Within MEAM (force field), L12-ordered Ni3Co is found to have a lowest optical phonon frequency at Γ (imaginary shown as negative) of 223.3 cm-1.
Within HISS, In6P2As3Sb [Pmm2] is found to have a theoretical energy gap of 0.54 eV.
orthorhombic SrCaCdAsSb [#36] ([100] axis strained uniaxially by -2%) was studied in HSE, where its lattice constant a equals 4.431 Å, its cell parameter along the b axis equals 17.31 Å, its lattice parameter c equals 7.683 Å, its ρ equals 4.923 g cm⁻³, its avg. NN distance rNN equals 2.873 Å and its shortest Sb nearest-neighbour distance equals 2.941 Å.
trigonal BaCa2Br6 [#162] ([0001] axis strained uniaxially by +2.4%) was studied in HSE06+BSE, where its EB of the lowest-lying direct exciton equals 0.816 eV, its E_opt (first bright exciton) equals 5.139 eV and its index of refraction n at a wavelength of 589 nm accounting for electron-hole attraction equals 1.909.